compound & symmetry & theory & result & experiment \\
\hline
Mn2Au2Te & P4/nmm & r2SCAN+rVV10 & calculated density 9.69 g/cm^3; decomposition energy (negative if stable) 214 meV/atom; E_coh per atom 3.60 eV per atom; N(E_F) 0.30 per eV per atom & - \\
Co2NbMoS6 & P63/mmc & r2SCAN+rVV10 & volume per atom 17.4 Å³/atom & - \\
Mn3Si & I4/mmm & r2SCAN+rVV10 & calculated density 6.72 g/cm^3; E_coh per atom 4.12 eV per atom; N(E_F) 0.398 per eV per atom & Mn3Si (low temperature form, Fm-3m): density = 6.71 g/cm³ (pycnometry) \\
Zn2GaO3(NO3) & P-1 & r2SCAN+rVV10 & volume per atom 11.3 Å³/atom & - \\